Computed values

crystal & symmetry & system & method & remark & result \\
\hline
LuSe₅ & No. 63 & +1.5% biaxial strain in the (010) plane & TM & - & density of states within about 0.4 eV of the Fermi energy 0.543 states/eV per atom \\
Cd₇Se₆Te & No. 12 & - & r²SCAN & - & density of states within about 0.4 eV of the Fermi energy 0.161 states/eV per atom \\
Nb2AlW12 & I4/m & +3% shear strain between [110] and [001] & r²SCAN & - & density of states within about 0.4 eV of the Fermi energy 0.546 states/eV per atom; energy difference ΔE with respect to the unstrained lattice 5.180 meV atom⁻¹; shear stress 3.475 GPa \\
Mo4CrSi3 & I4/mcm & +1% biaxial strain in the (100) plane, other dimensions held & GGA-PBEsol & - & density of states within about 0.4 eV of the Fermi energy 0.722 states/eV per atom; energy difference ΔE with respect to the unstrained lattice 4.838 meV atom⁻¹; mean in-plane normal stress in the tension-positive convention 5.635 GPa \\
Pd3Fe7 & C2/m & no spin & HSEsol & - & density of states within about 0.4 eV of the Fermi energy 0.772 states/eV per atom \\
V₂CrRh₅ & No. 38 & Amm2 order with 50% unlike pairs & r²SCAN & - & density of states within about 0.4 eV of the Fermi energy 0.972 states/eV per atom; total energy minus that of the Amm2 configuration in which 100% of pairs are unlike 93.27 meV atom⁻¹ \\
Ru₆Cu₂IrCo₆ & No. 8 & -1.6% uniaxial strain along [001] & HSE & not the ground state & density of states within about 0.4 eV of the Fermi energy 0.486 states/eV per atom; electron spin polarization in an energy window around EF -19.05 %; max. atomic spin moment ms 2.278 Bohr magnetons \\
Sr₃Fe₂CuO₈ & No. 47 & - & optB88-vdW & - & density of states within about 0.4 eV of the Fermi energy 0.275 states/eV per atom; electron spin polarization in an energy window around EF -40.45 %; max. atomic spin moment ms 2.838 Bohr magnetons \\
MnSnSe₄ & No. 10 & spins up-up-down-down & rVV10 & - & density of states within about 0.4 eV of the Fermi energy 0.386 states/eV per atom; max. atomic spin moment ms 2.836 Bohr magnetons \\
Pd2BiTe3 & P-3m1 & - & GGA-PBEsol & - & density of states within about 0.4 eV of the Fermi energy 0.488 states/eV per atom; Voigt–Reuss–Hill shear modulus 22.02 GPa; E_Hill 59.27 GPa; elastic tensor component C11 99.86 GPa; elastic tensor component C12 51.23 GPa; elastic tensor component C13 51.94 GPa \\
FeCo₉Ni₂ & No. 156 & - & GGA-PBEsol & - & density of states within about 0.4 eV of the Fermi energy 1.022 states/eV per atom; electron spin polarization in an energy window around EF -46.20 %; Voigt–Reuss–Hill shear modulus 107.4 GPa; E_Hill 279.4 GPa; elastic tensor component C11 394.1 GPa; elastic tensor component C12 189.6 GPa \\
Ta₃Nb₂CrC₆ & No. 156 & - & optB86b-vdW & - & density of states within about 0.4 eV of the Fermi energy 0.400 states/eV per atom; electron spin polarization in an energy window around EF 14.73 %; max. atomic spin moment ms 1.750 Bohr magnetons \\
MnHg3Se4 & P-43m & no spin & MS-PBEl & - & density of states within about 0.4 eV of the Fermi energy 0.470 states/eV per atom; energy difference ΔE with respect to the ferromagnetically initialised state 2185 meV per Mn atom \\
VSn₄S₄Se₆ & No. 156 & - & LDA & - & density of states within about 0.4 eV of the Fermi energy 0.319 states/eV per atom; electron spin polarization in an energy window around EF 55.30 %; max. atomic spin moment ms 1.302 Bohr magnetons \\
C₈H₆N₂O₂Te₄ & No. 2 & -3% biaxial strain in the (010) plane & rVV10 & - & density of states within about 0.4 eV of the Fermi energy 0.095 states/eV per atom; energy difference ΔE with respect to the unstrained lattice 3.730 meV atom⁻¹; mean in-plane normal stress in the tension-positive convention -1.498 GPa \\
Ti₁₂HfIn₃ & No. 44 & at 1.5 GPa & GGA-PBEsol & - & density of states within about 0.4 eV of the Fermi energy 1.202 states/eV per atom \\